We ran r2SCAN+D3(BJ) on a neutral Se vacancy in HfS3Se3Sn2 in R3 (36-atom supercell) and found that its calculated widest gap in the density of states around EF is 0.722 eV and its calculated HOMO-LUMO gap is 0.000 eV.